Calculated properties

According to r2SCAN meta-GGA, the (110) facet of monoclinic CrS has a surface energy γ of 0.61 J m⁻².

At the r2SCAN meta-GGA level, the (10-11) surface of BaIn2Ge6As2 (space group P63/mmc) shows a surface energy γ of 0.80 J m⁻².

According to r2SCAN+rVV10, the (20-3) surface of TaOI2Br (space group Cm) has a surface energy γ of 0.15 J m⁻².

At the r2SCAN meta-GGA level, the (110) facet of cubic F6KNb (space group Fm-3m) shows a surface energy γ of 0.15 J m⁻².

At the r2SCAN+rVV10 level, the (210) facet of orthorhombic MgS4Sb2 (space group Pbam) shows a surface energy γ of 0.24 J m⁻².

According to r2SCAN meta-GGA, the (11-20) surface of HfMnGe (space group P-62m) has a surface energy γ of 2.08 J m⁻².

According to r2SCAN meta-GGA, the (0001) facet of 3R-Cl2Zr has a surface energy γ of 0.03 J m⁻².

At the r2SCAN+rVV10 level, the (1-11) facet of triclinic As14CrCs10I2O4 (space group P1) (non-spin-polarized) (remark: perhaps lowered by a distortion) shows a surface energy γ of 0.19 J m⁻².

At the r2SCAN+rVV10 level, the (11-1) surface of Cs12TiPb5Sn3S4 (space group P1) (remark: perhaps lowered by a distortion) shows a surface energy γ of 0.20 J m⁻².

According to r2SCAN+rVV10, the (10-11) facet of rhombohedral InSbSn2 (space group R3m) has a surface energy γ of 0.77 J m⁻².

According to r2SCAN+rVV10, the (10-14) facet of rhombohedral HfSe3Sn (space group R-3) has a surface energy γ of 0.40 J m⁻².

At the r2SCAN meta-GGA level, the (001) surface of Hf2MnIn (space group P4/mmm) shows a surface energy γ of 1.37 J m⁻².

According to r2SCAN meta-GGA, the (010) facet of monoclinic BFeMn (space group C2/m) has a surface energy γ of 2.68 J m⁻².

At the r2SCAN meta-GGA level, the (100) facet of tetragonal Fe4GaPt3 (space group I4/mmm) shows a surface energy γ of 2.07 J m⁻².

At the r2SCAN meta-GGA level, the (111) facet of orthorhombic Cs2F5La (space group Cmcm) shows a surface energy γ of 0.25 J m⁻².

According to r2SCAN meta-GGA, the (101) facet of orthorhombic FNbO3Sn (space group Pna2_1) has a surface energy γ of 0.62 J m⁻².